{"compound": "Ir₃Si₄", "space_group": "Pnma, #62", "method": "r2SCAN", "net moment [μB/atom]": 0.00}
{"compound": "ScWB₃", "space_group": "Cmcm, #63", "method": "r2SCAN, with independent particles", "film's extinction coefficient k at 365 nm": 2.12, "film's refractive index n at 365 nm": 2.87}